* HfScCuS₄ (Imma, #74), point defect Sc_Cu: HSE06 (remark: further charges may be stable) ε(+2/+1) − Ev 0.87 eV, Ec − ε(+2/+1) 0.03 eV, ε(+1/0) − Ev 0.90 eV, Ec − ε(+1/0) 0.00 eV